Computed values

1. Li₄RhH₅(310) slab in I4/m: r2SCAN work function 2.84 eV
2. WNiPt(20-1) slab in P2₁/m, no spin: r2SCAN work function 5.13 eV
3. MgAu₃(112) slab in I4/mmm: r2SCAN work function 4.53 eV
4. Hf₂TiMo₃C₆(10-12) slab in P6₃/mcm: r2SCAN work function 4.02 eV
5. SrAcS₂(10-14) slab in R-3m: r2SCAN work function 1.66 eV
6. RePt2 in Immm, (013) surface: r2SCAN work function 5.60 eV
7. Pd₂ZnSi(10-3) slab in P2₁: r2SCAN work function 4.75 eV
8. Nb₂Pt₉B₄(001) slab in P4/mmm: r²SCAN+rVV10 work function 4.89 eV
9. NiNbO4 in C2/m, (001) surface: r2SCAN work function 6.42 eV
10. Pb₂Sc₅Zr₂N₆(0001) slab in P6₃/mmc: r²SCAN+rVV10 work function 4.69 eV
11. ScWOs(013) slab in Imma: r2SCAN work function 3.95 eV
12. GdRh₃(01-18) slab in R-3m: r2SCAN work function 4.02 eV
13. Zr₅Pt₂In₄(301) slab in Pnma: r2SCAN work function 4.01 eV
14. Ni2Ga2Ge in P63/mmc, (20-25) surface, no spin: r2SCAN work function 4.41 eV
15. MgZr₂N₃(102) slab in Pnma: r2SCAN work function 2.34 eV
16. Cu₃AsS₄(102) slab in I-42m: r2SCAN work function 5.54 eV
17. Nb₃Pt₂B₇(0001) slab in P-3m1: r2SCAN work function 5.51 eV
18. fcc Th(111) slab: r2SCAN work function 3.52 eV [expt.: Th (fcc (α-Th), Fm-3m): work function 3.4 eV]
19. AuCu3-type LuPd₃(221) slab: r²SCAN+rVV10 work function 4.15 eV
20. beta-NbPd₃(021) slab in Pmmn: r2SCAN work function 4.56 eV
21. CoAl₃(20-1) slab in C2/m, no spin: r2SCAN work function 4.17 eV
22. Ti₂C(10-14) slab in R-3m: r2SCAN work function 3.85 eV
23. beta-NiGa(221) slab, no spin: r2SCAN work function 4.70 eV
24. Zr₄MoGe₃(100) slab in I4/mcm: r2SCAN work function 3.77 eV